First-principles data

LiSbOS in Pca21 by r2SCAN+rVV10 -> electron occupation of the 3p subshell per sulfur atom 4.7, centroid of the occupied S 3p PDOS (E_VBM = 0) -2.40 eV
NiCu6Au12 in R-3 by r²SCAN -> electron occupation of the 3d subshell per nickel atom 9.0, Ni 3d-band center vs. EF (occupied states) -0.97 eV, electron occupation of the 3d subshell per copper atom 9.8, Cu 3d-band center vs. EF (occupied states) -2.43 eV, electron occupation of the 5d subshell per gold atom 9.7, Au 5d-band center vs. EF (occupied states) -4.68 eV